Simulation summary

crystal  space group  system  method  remark  result
Ru4Co2PdNi  Amm2, No. 38  -  r²SCAN  -  electronic DOS in a window of about ±0.2 eV centered on the Fermi energy 0.985 states/eV per atom; spin polarization near the Fermi level 8.53 %; maximum local spin moment 1.851 Bohr magnetons
TiCuGa2  Cmcm  on the lattice of ScCuGa2  PBEsol  -  electronic DOS in a window of about ±0.2 eV centered on the Fermi energy 0.709 states/eV per atom; VRH shear modulus G 38.00 GPa; VRH Young's modulus 99.70 GPa; Poisson's ratio (Voigt–Reuss–Hill average) 0.312; polycrystalline longitudinal elastic wave velocity v_l 4.560 km/s; v_t (polycrystal) 2.385 km/s
Sc2SbBi  R-3m, No. 166  -  PBEsol+SOC  -  electronic DOS in a window of about ±0.2 eV centered on the Fermi energy 0.215 states/eV per atom
WCo2Ni  P4/mmm, No. 123  +2.4% axial strain in the [001] direction  r²SCAN  doubtful: the average over energy may be far from the value at the Fermi level itself, and can even change the other way  electronic DOS in a window of about ±0.2 eV centered on the Fermi energy 0.515 states/eV per atom